Simulation summary

Formula	Space group	Method	Volume-normalised absorption cross-section of a small spherical particle in water over 400–700 nm [μm²/μm³]	Volume-normalised absorption cross-section of a small spherical particle in water over 700–1350 nm [μm²/μm³]
cubic V₂CrRu	Fm-3m, #225	r²SCAN	7.3	3.4